Simulation summary

Crystal & Symmetry & System & Method & Remark & Result \\
\hline
Li$_4$OsH$_6$ & R$\bar{3}$c, no. 167 & neutral Os-on-Li antisite defect (6-fold site), 44-atom supercell & vdW-DF2 & - & calculated largest eigenvalue gap in the neighborhood of the Fermi level 1.197 eV; calculated electronic gap between occupied and empty levels 0.000 eV \\
(100) Al$_2$BP$_2$As surface & I$\bar{4}$m2, no. 119 & thickness t = 3.6 Å & HSEsol & doubtful: it includes the strain energy of another functional's geometry & surface energy 0.71 J/m² \\
Bi$_6$Cu$_2$SiGeSe$_{14}$ & P3, no. 143 & - & DFT-PBEsol & - & calculated energy gap 0.91 eV \\
(11$\bar{2}$0) CePdSb surface & P6$_3$/mmc, no. 194 & thickness t = 9.1 Å & DFT-PBEsol & - & total magnetic moment per atom 0.33 μB per atom \\
(100) PdGeBi surface & C2/m, no. 12 & thickness t = 8.8 Å & DFT-r2SCAN & - & average DOS within approximately ±0.2 eV of the Fermi level 0.354 states/eV per atom \\
MnCo$_2$Se$_6$ & C2/m, no. 12 & - & DFT-HSE06 & - & calculated energy gap 0.00 eV \\
Ga$_3$Al$_5$As$_8$ & Pm, no. 6 & neutral As vacancy (site 3 of 8), 32-atom cell, chemical potentials of the pure elements & DFT-r2SCAN & - & defect formation energy 4.36 eV \\
Sn3Si4C3 & P1 & Ge substituting for C (site 3 of 3), 1 in 9 & DFT-r2SCAN & - & average DOS within approximately ±0.4 eV of the Fermi level 0.138 states/eV per atom \\
Pt$_5$NiCu$_6$ & Immm, no. 71 & - & PBEsol+SOC & - & average DOS within approximately ±0.4 eV of the Fermi level 1.149 states/eV per atom \\
ZrTiFe$_2$ & P4/mmm, no. 123 & vanadium substitutional on Ti, 1-in-8 replacement & DFT-HSE06 & - & energy of substitution 1.28 eV \\
(010) LaVOSe$_2$ surface & C2/m, no. 12 & thickness t = 3.9 Å & DFT-PBEsol & - & total magnetic moment per atom 0.40 μB per atom \\
Nb2In5 & - & (100) film, about 10 Å thick, with Ga for the outermost In & DFT-PBEsol & - & calculated energy gap 0.00 eV \\
CoNi2InSb & P-6m2 & - & DFT-PBEsol & - & average DOS within approximately ±0.2 eV of the Fermi level 0.883 states/eV per atom; Hill-averaged shear modulus G$_H$ 57.99 GPa; E$_{VRH}$ 153.8 GPa; elastic stiffness c11 243.2 GPa; elastic stiffness c12 157.1 GPa; elastic stiffness c13 65.96 GPa \\
(010) Ga$_2$AlAs$_3$ surface & Cc, no. 9 & thickness t = 10.4 Å & DFT-HSE06 & - & electron affinity 3.58 eV \\
Rb2Se2O7 & C2/c & P substituting for O (site 1 of 4), 1 in 28 & DFT-r2SCAN & - & total spin magnetic moment of the cell 1 μB; largest atomic spin magnetic moment 0.519 μB \\
Ag2CoAlS4 & C2 & - & DFT-r2SCAN & - & lattice parameter a 7.989 angstrom; unit cell dimension b 10.35 angstrom; cell parameter along the c axis 5.647 angstrom; density 4.322 g/cm^3; mean nearest-neighbour (NN) spacing 2.315 angstrom; average nearest-neighbor distance around Co (CN = 4) 2.243 angstrom \\